DFT results

Task: estimate the HSE06 hybrid DFT result for W_Zn in cubic ordered ZnSe0.25S0.75 (P-43m, cubic) (ordered alloy).
Answer: minimum W–S interatomic distance in charge state -1 2.37 Å and magnitude of the W displacement from its lattice site for defect charge -1 0.48 Å